DFT results

Within optB86b-vdW+U+SOC, the (010) Na2UO3 surface (space group C2/m) (5.1 Å thick film) is found to have an IP of 2.7 eV.
Within BLYP, the (010) MgCd5Te6 surface (space group Cm) (20.6 Å thick film) is found to have an IP of 5.1 eV.
the (110) ScZrRuCo surface (space group F-43m) (6.7 Å thick film) was studied in DFT (r2SCAN), where its mean nearest-neighbour (NN) spacing equals 2.673 Å, its height difference between the highest and lowest nuclei in the film equals 4.685 Å and its shortest nearest-neighbor distance equals 2.576 Å.
Within mBEEF, the point defect As(P) in LaPt2SnP (space group Cmme) (1/6 substitution) (remark: doubtful: it includes the strain energy of another functional's geometry) is found to have a substitutional energy of 0.0 eV.
Within PET-MAD-S 1.6 (machine-learned potential), Sr3Zn3CdIn2Ga6 (space group C2) is found to have a polycrystalline transverse sound velocity of 2.336 km s⁻¹ and a Debye temperature from elastic wave velocities of 275.2 K.
Within DFT (LDA), the point defect Ga(Sn) in Hf6MnSn2 (space group P-62m) (1/6 substitution) (remark: doubtful: it includes the strain energy of another functional's geometry) is found to have a substitutional energy of 0.0 eV.
The point defect Ba(Sr) (next to 16 In) in Sr2AuIn7 (space group Cmm2) (1/6 substitution) was studied in DFT-PBEsol, where its a-axis lattice constant equals 6.621 Å, its cell length b equals 6.623 Å, its unit cell dimension c equals 12.35 Å, its mean distance between the dopant and its 16 nearest neighbours equals 3.778 Å and its lattice volume change on a per-atom basis equals 0.662 %.
Within DFT (r2SCAN), Sr6Y3CdAg5 (space group C2/m) (pair in the far arrangement) is found to have a density of states within about 0.4 eV of the Fermi energy of 0.885 states/eV per atom and an energy change ΔE on forming the pair from isolated defects of -0.015 eV.